Computed values

Task: estimate the DFT-PBE result for TiAs [Fm-3m].
Answer: bulk modulus 116 GPa

Q: What does MACE-MPA-0 (machine-learned potential) give for Rh?
A: The bulk modulus is 298 GPa.
As measured, it has a bulk modulus of 270.5 GPa (fcc).

Q: What does DFT (r2SCAN) give for MoZrCN [P4/mmm] (lattice fixed to that of HfZrCN)?
A: The bulk modulus is 202 GPa.

Task: estimate the Stillinger-Weber (force field) result for ordered HgSe₀.₄Te₀.₆ [I-4m2].
Answer: bulk modulus 46 GPa